Computed values

Al(C2H5)2F* → Al(C2H5)2* + F* on Al/Co-terminated CoAl(110) / optB88-vdW//rev-vdW-DF2 (remark: this method puts whole depositions too far uphill) / reaction energy relative to isolated adsorbed species, without coadsorbate interactions 0.65 eV
gaseous InMe(SMe), name: (methanethiolato)(methyl)indium / r2SCAN-D4//ωB97X-D3(BJ) (remark: not checked against measurements) / IE_v 7.25 eV / adiabatic IE 6.40 eV / E(neutral) − E(anion) with both at the neutral equilibrium geometry 1.25 eV / adiabatic electron affinity (AEA) 1.75 eV / vertical photodetachment energy of the anion 1.95 eV
single interstitial Ir atom in a-HfSiO4, q = +1 e, Fermi level in mid-gap, arithmetic mean over the global-minimum sites of the cells / HSE06 on r2SCAN geometries (remark: not checked against measurements; a learned potential made the glass) / solution energy relative to a free Ir atom -3.30 eV
amorphous indium gallium zinc oxide with an atomic ratio of In:Ga:Zn = 1:3:2, O atom (bonded to 2 Ga and 1 Zn at 1.87 to 2.20 Å), pristine structure from quench run 1 / LAK on r2SCAN geometries (remark: such values missed their lab check; a learned potential made the glass) / electric quadrupole coupling constant C_Q of the O-17 nucleus 5.37 MHz
B-Ta2O5 (space group C2/c), interstitial Ru, in the growth that favours it most, with chemical potentials relative to the elements of 0 eV for Ru / r2SCAN with HSE06 band edges (remark: a lower state may be missing; not checked against measurements) / charge-state +3 formation energy (EF at the VB maximum) -6.59 eV / charge-state +2 formation energy (EF at the VB maximum) -4.40 eV / charge-state 0 formation energy (EF at the VB maximum) 3.60 eV / energy of defect formation with the Fermi level at the gap centre 0.34 eV
reaction TaCl5(g) + 9/2 SiH4(g) → TaSi2(s) + 5/2 SiCl2(g) + 9 H2(g) / CCSD(T) with measured sublimation enthalpies and rev-vdW-DF2's formation energy of the solid / reaction enthalpy at 298 K 1.40 eV
rutile-type TiO2, orthorhombic Imma film, (110) orientation, biaxial strain of -2% / r2SCAN+rVV10 (remark: not checked against measurements) / fractional contribution of oxygen to the valence band edge 0.96 / CBM Ti fraction 0.95 / CBM O fraction 0.05
bare, unpassivated (110) RuAl, Cl atom (in Cl3Nb; bonded to Nb, and to Ru of the surface) of reacted NbCl5 (split into Cl3Nb (on Al and Ru) and 2 × Cl (on Al and Ru)), adsorbed at an areal density of 1.00/nm² / r2SCAN ΔSCF on r2SCAN+rVV10 geometries (remark: its lab check passed, but had no case like this; other products may be lower) / binding energy of the Cl 2p3/2 photoemission line (zero at the Fermi level, calibrated using one measured line) 198.74 eV
Zr in place of Hf at the 180° domain wall on (010) in polar orthorhombic (Pca21) Hf0.5Zr0.5O2, with the tetragonal pattern reversed and the polar layers in register, which is locally Pbca, cations ordered in planes that alternate along c, charge 0, defect at (0, 0, 0) of the non-polar parent's cell, one defect per 53 Å² of wall / HSE06 on r2SCAN+rVV10 geometries (remark: not checked against measurements) / trapping energy of the defect at the domain wall, positive if attractive 0.001 eV / absolute value of the defect energy difference between the two domains 0.001 eV
reaction IrCp(CO)2* → IrCp(CO)* + CO* on Al/Ir-terminated IrAl(110) / r2SCAN+rVV10//rev-vdW-DF2 (remark: this method puts whole depositions too far uphill) / reaction energy relative to isolated adsorbed species, without coadsorbate interactions -0.66 eV
bare TiN(100), reaction [CO2]H* + RuO4 → [CO2]ORuO2(OH)* at a full inhibitor layer of HCOOH (bound by HCOOH → CHO2* + ½ H2; 5.6 per nm²), 1.78 nm² cell, gas at 10 Pa / transition-state theory on optB88-vdW//r2SCAN+rVV10 (remark: not checked against measurements; its electronic state is in doubt; with estimated vibrations) / lg(k_rev/s⁻¹), T = 250 °C -4.7 / log10 of the reaction probability at 250 °C -2.6
As2Ni4Y (space group P4_2/mnm, no. 136), cell and coordinates from the r²SCAN meta-GGA / PBEsol / resistivity–mean free path product for transport along a, constant-λ approximation 22.2 ×10⁻¹⁶ Ω m² / ρ₀λ product along c (constant mean free path approximation) 11.6 ×10⁻¹⁶ Ω m² / resistivity × mean free path (constant MFP, based on direction-averaged conductivity) 17.0 ×10⁻¹⁶ Ω m²
reaction Ru(cymene)(chd)* → Ru(chd)* + cymene* on Ru(0001) precovered with 10.1 H per nm², 1.59 nm² cell, chd: 1,3-cyclohexadiene, cymene: p-cymene / harmonic transition-state theory on optB88-vdW//rev-vdW-DF2 (remark: the same calculation in rev-vdW-DF2 missed its lab check on clean surfaces' barriers; the search may have missed a lower arrangement of the layer; the path may rise further; only an estimate, as no saddle converged; may be too fast, as any rise to the separated fragments isn't counted) / decadic logarithm of the forward rate coefficient in s⁻¹ at 200 °C 3.5 / decadic logarithm of the forward rate coefficient in s⁻¹ at 300 °C 5.1 / decadic logarithm of the forward rate coefficient in s⁻¹ at 400 °C 6.3
Hf0.5Zr0.5O2/SiO2 on Si(001), model's only O atom bonded to two Si and one Hf in the amorphous SiO2 on the channel's lower face in a stack / PBEsol on HSE06 geometries (remark: atoms' shifts narrowly missed their lab check; one small model of the interface; includes this model's interface dipole) / initial-state O 1s binding-energy shift (relative to the mean line inside the amorphous SiO2 on the channel's upper face) 0.72 eV
the reaction Al(CH3CH(CH2)CH3)2(N(CH3)2)* → Al(CH3CH(CH2)CH3)(N(CH3)2)* + CH3CH(CH2)CH3* on Al-terminated Al3Ta(110) / r2SCAN+rVV10//rev-vdW-DF2 (remark: the same calculation in rev-vdW-DF2 missed its lab check; the saddle is mainly another motion than the bond's breaking) / activation barrier relative to the adsorbed reactant 0.14 eV / ETS relative to the gas-phase reactant -2.13 eV
single Co adatom on Ta(110) covered by one pseudomorphic Ti layer / PBEsol (remark: functionals disagree on its spin; the added element's arrangement is assumed) / shortest distance to an Ti atom at the transition state of the lowest-barrier hop 2.18 Å / saddle-point height over the outermost atom of the clean surface, lowest-energy hopping path 1.58 Å / Bader charge at the transition state of the lowest-barrier hop -0.97 e / magnitude of the adatom's Hirshfeld spin moment at the transition state of the lowest-barrier hop 0.04 μB
AlHfPt (space group P-62c, no. 190), cell and coordinates from the r²SCAN meta-GGA / r2SCAN + Boltzmann transport with a constant mean free path (remark: not checked against measurements) / orbital contribution to the transverse MR ratio (3-axis avg., B·λ = 100 T·nm) 1.8 % / orbital contribution to the transverse MR ratio (3-axis avg., B·λ = 1000 T·nm) 56 % / orbital magnetoresistance with field parallel to current (average of three axes, B times mean free path = 100 T nm) 0.74 % / orbital magnetoresistance with field parallel to current (average of three axes, B times mean free path = 1000 T nm) 15 %
the gas-phase dissociative electron attachment e⁻ + SiHBrI → SiBrI + H⁻ / CCSD(T)//ωB97X-D3(BJ) (remark: not checked against measurements) / 0 K thermochemical threshold energy 1.34 eV
CH4* → CH3* + H* on Ir(111) already carrying 5.8 × 10¹⁴ I adatoms/cm², surface cell area 1.03 nm² / RPBE//rev-vdW-DF2 (remark: not checked against measurements) / reaction energy relative to isolated adsorbed species, without coadsorbate interactions 0.56 eV
the gas-phase reaction CH3CHCO → CH3CH + CO / PBE0-D3(BJ) (remark: not checked against measurements) / enthalpy of reaction at 298 K 328.7 kJ/mol / ΔS at 298 K and 1 bar 162 J/(mol K)
the reaction Rh(acac)(cod)* → Rh(CH3C(O)CHC(CH2)O)(cod)* + H* on Rh(111) precovered with 10.2 Si per nm², 1.57 nm² cell, acac: acetylacetonate, cod: 1,5-cyclooctadiene / optB88-vdW//rev-vdW-DF2 (remark: the same calculation in rev-vdW-DF2 missed its lab check on clean surfaces' barriers; a bond is so stretched that an adsorbate may be little more than its pieces; an adsorbed state may be short-lived; the barrier may be far too high, as the path may not begin at the reactant's lowest pose; only an estimate, as no saddle converged) / activation barrier relative to the adsorbed reactant 1.46 eV
O-site vacancy in 1:2 Ga:Zn amorphous oxide (cation atomic ratio), site average / HSE06 (remark: a learned potential made the glass; not checked against measurements) / minimum activation energy for a single vacancy jump, charge state +2 0.76 eV
gas-phase reaction Ti(nPr)(NMe2)3 → TiH(NMe2)3 + propene / transition-state theory on ωB97M-V//PBE0-D3(BJ) (remark: not checked against measurements) / log10 of the first-order rate coefficient at the high-pressure limit, in s⁻¹, at 200 °C -3.3 / log10 of the first-order rate coefficient at the high-pressure limit, in s⁻¹, at 300 °C -0.5 / log10 of the first-order rate coefficient at the high-pressure limit, in s⁻¹, at 400 °C 1.5
free-standing (111) slab of polar orthorhombic (Pca21) Hf0.5Zr0.5O2 with 5 cation layers, [001] polar axis, Hf and Zr on alternating atomic planes, adsorption of 3 H2O per face plus transfer of 1 H⁺ from the positive to the negative face in each 45 Å² cell / r2SCAN+rVV10 (remark: not checked against measurements) / cation-plane spacing d(1–2), numbered inwards from the face at the positive end of the polarisation 2.960 Å / cation-plane spacing d(2–3), numbered inwards from the face at the positive end of the polarisation 2.949 Å / cation-plane spacing d(3–4), numbered inwards from the face at the positive end of the polarisation 2.948 Å / cation-plane spacing d(4–5), numbered inwards from the face at the positive end of the polarisation 2.942 Å